DFT results

Formula & Symmetry & Theory & E$_{f}$ [eV per atom] \\
\hline
NaAgCd$_{4}$Ga$_{2}$Se$_{8}$ & Pm, no. 6 & r2SCAN & -0.76 \\
CuSi2P3 & Imm2 & r2SCAN & -0.27 \\